Calculated properties

[PBE] NbN (Amm2), Ta substituting for Nb, under -1.2% of biaxial strain in the (10-10) plane, 25% Ta: near-Fermi-level density of states (DOS, window half-width ≈ 0.4 eV) = 0.115 states/eV per atom
[LDA] Pt2STe2Se (P3m1, no. 156): near-Fermi-level density of states (DOS, window half-width ≈ 0.4 eV) = 0.291 states/eV per atom
[PBE] NaCl-type cadmium selenide (remark: doubtful): near-Fermi-level density of states (DOS, window half-width ≈ 0.4 eV) = 0.170 states/eV per atom
[r2SCAN+D3(BJ)] ThGaSi (I-4m2, no. 119): near-Fermi-level density of states (DOS, window half-width ≈ 0.4 eV) = 0.603 states/eV per atom
[LDA] gallium arsenide (GaAs) (P-3m1, no. 164), Sn-for-Ga substitution (SnGa), on 1 of 18 sublattice sites: near-Fermi-level density of states (DOS, window half-width ≈ 0.4 eV) = 0.481 states/eV per atom
[r2SCAN] La2NiZnSb4 (P-4m2, no. 115), neutral Sb antisite on the Ni site (SbNi), 32-atom simulation cell: near-Fermi-level density of states (DOS, window half-width ≈ 0.4 eV) = 0.365 states/eV per atom
[r2SCAN] Sc6CdIn (P-6m2, no. 187), Al-for-In substitution (AlIn), on 1 of 6 sublattice sites (remark: doubtful): near-Fermi-level density of states (DOS, window half-width ≈ 0.4 eV) = 1.226 states/eV per atom
[PBEsol] In3GaGeTe5 (C2, no. 5), P-for-Te substitution (PTe) (site 5 of 5), on 1 of 15 sublattice sites: near-Fermi-level density of states (DOS, window half-width ≈ 0.4 eV) = 0.382 states/eV per atom
[PBEsol] C14 HfAl2 (P63/mmc, no. 194): near-Fermi-level density of states (DOS, window half-width ≈ 0.4 eV) = 0.353 states/eV per atom
[AM05] ZrTa2Nb3N6 (Cm, no. 8), neutral Zr antisite on the Ta site (ZrTa) (site 1 of 2), 36-atom simulation cell: near-Fermi-level density of states (DOS, window half-width ≈ 0.4 eV) = 0.288 states/eV per atom
[PBEsol] NbSe2, neutral Se vacancy in a sheet, under +2.4% of biaxial strain in its plane, 36-atom cell (remark: doubtful): near-Fermi-level density of states (DOS, window half-width ≈ 0.4 eV) = 0.552 states/eV per atom
[r2SCAN+rVV10] NbW2MoS8 (P-6m2, no. 187), neutral vacant W site (VW), 36-atom simulation cell: near-Fermi-level density of states (DOS, window half-width ≈ 0.4 eV) = 0.220 states/eV per atom
[PBEsol] Ti3Ta3Al2C4 (P-3m1): near-Fermi-level density of states (DOS, window half-width ≈ 0.4 eV) = 0.293 states/eV per atom
[vdW-DF-cx] rocksalt zirconium nitride, neutral vacant N site (VN), 32-atom simulation cell: near-Fermi-level density of states (DOS, window half-width ≈ 0.4 eV) = 0.360 states/eV per atom
[PBEsol] RuCuAl4 (P4/mmm): near-Fermi-level density of states (DOS, window half-width ≈ 0.4 eV) = 0.373 states/eV per atom
[GFN1-xTB (tight binding)] Si7C (R3, no. 146): near-Fermi-level density of states (DOS, window half-width ≈ 0.4 eV) = 0.218 states/eV per atom